Task: estimate the optB88-vdW result for the (0001) surface of Sc4HfAl2 (R-3m) (7.3 Å film) (remark: doubtful: it includes the strain energy of another functional's geometry).
Answer: specific surface energy 1.30 J/m^2